DFT results

Formula & Functional & Remark & Result \\
\hline
amorphous Si85B15 oxide & DFT-r2SCAN & a learned potential made the glass & low-frequency dielectric constant 3.577 \\
amorphous 55HfO2-37SiO2-8ZrO2 (mol%) & DFT-r2SCAN & a learned potential made the glass & low-frequency dielectric constant 10.668 \\
a-Si0.51Al0.49O1.457N0.199 & DFT-r2SCAN & a learned potential made the glass & low-frequency dielectric constant 6.480 \\
amorphous 77SnO2-23ZnO (mol%) & DFT-r2SCAN & a learned potential made the glass & low-frequency dielectric constant 14.679 \\
amorphous 46.3Al2O3-37.4SiO2-16.3Y2O3 (mol%) & DFT-r2SCAN & a learned potential made the glass & low-frequency dielectric constant 8.542 \\
amorphous 45.2Al2O3-41.3SiO2-13.5B2O3 (mol%) & DFT-r2SCAN & a learned potential made the glass & low-frequency dielectric constant 5.890 \\
amorphous 47.4HfO2-37SiO2-15.6Al2O3 (mol%) & DFT-r2SCAN & a learned potential made the glass & low-frequency dielectric constant 9.428 \\
amorphous 80SiO2-20BaO (mol%) & DFT-r2SCAN & a learned potential made the glass & low-frequency dielectric constant 6.143 \\
a-W25O75 & DFT-r2SCAN & a learned potential made the glass & static relative permittivity 15.91; high-frequency dielectric constant 3.56 \\
amorphous 82.6HfO2-5.4Ta2O5-8.7TiO2-3.3Nb2O5 (mol%) & DFT-r2SCAN & a learned potential made the glass & low-frequency dielectric constant 19.727 \\
amorphous Ta82Ba12Ti6 oxide & DFT-r2SCAN & a learned potential made the glass & low-frequency dielectric constant 18.641 \\
a-Si0.66B0.34O1.696N0.089 & DFT-r2SCAN & a learned potential made the glass & low-frequency dielectric constant 3.761 \\